Computed values

TiTaSi4 (F222); PBE+SOC; density of states N(E) averaged over approximately E_F ± 0.2 eV 0.249 states/eV per atom
B20 CoSi (P213), +0.5% biaxial strain in the (001) plane; DFT (PBE); softest optical mode frequency at q = 0 (negative if unstable) 183.7 cm⁻¹
Na₂H₂OTe (Pm), -3% [010] uniaxial strain, lateral dimensions fixed; HSE06@PBE; calculated minimum direct band gap 2.360 eV
Ti₂BiKO₆ (Amm2); DFT-LDA (remark: doubtful); electron effective mass m* 1.02 m0
Ba2ZrTiO6 (Amm2), +0.5% uniaxial strain along [100]; PET-MAD-S 1.6 (machine-learned potential); strain energy E_s 0.239 meV atom⁻¹; stress along the uniaxial loading direction (positive for tension) 1.130 GPa
NiBrI, 2D slab, in the NiClI lattice; PBE+U; net spin moment 0.67 μ_B/atom
WVSe₄ (P6̄m2), in the TaWSe₄ lattice; DFT (PBE); calculated band gap E_g 0.00 eV
GaGe₂SbSe₅ (P3m1); rev-vdW-DF2; formation energy from the elements -0.30 eV/atom
Sn2Si4C5Ge (P3m1), +3.6% biaxial strain in the (10-10) plane; r2SCAN meta-GGA; calculated band gap E_g 0.00 eV
TiHfS₂Se₂, 2D slab, in-plane strain: +1.5%, biaxial; DFT (PBE); mean nearest-neighbour distance 2.520 angstrom; out-of-plane distance between the outermost atoms 2.978 angstrom; minimum distance from Hf to its nearest neighbors 2.526 angstrom; first-shell Hf bond distance (max.) 2.695 angstrom
YVO3 (Imma), +2% uniaxial strain along [010]; CHGNet 0.3.0 (machine-learned potential); strain energy E_s 1.105 meV atom⁻¹; stress along the uniaxial loading direction (positive for tension) 1.631 GPa
RhV₄Zr₉ (P6₃/mmc); DFT (PBE); largest local magnetic moment (spin contribution) 0.000 μB
B2 GaRu (Pm-3m); PW91; second-order elastic constant C44 105.1 GPa; Hill-averaged Poisson ratio 0.307; longitudinal wave velocity of the polycrystalline aggregate 5.614 km/s; polycrystalline transverse sound velocity 2.960 km/s; θ_D from elastic constants 409.4 K
Ag2ClBr (P3m1); GW (G0W0 from PBE); calculated minimum direct band gap 2.299 eV
In5GaN6 (P3m1); PET-OMat-S (machine-learned potential); volume 15.4 A^3/atom
WSSe, 2D slab, -0.75% uniaxial strain along the shortest lattice vector; r2SCAN meta-GGA (remark: doubtful); E_vac − E_VBM 5.23 eV